Task: estimate the PET-OMat-S (machine-learned potential) result for Lu4C2SbAs [P-6m2, hexagonal].
Answer: cell volume per atom 19.7 A^3/atom

Q: What does DFT-PBEsol give for HfNi4Au [F-43m, cubic]?
A: The cell volume per atom is 12.7 A^3/atom.